r²SCAN gives N at the Σ5 (310)[001] symmetric tilt grain boundary in fcc Ir (1.07 solute atoms per nm²) (remark: this method missed its lab check) a segregation energy from its most stable site in bulk Ir (negative if bound) (most stable site) of -1.53 eV.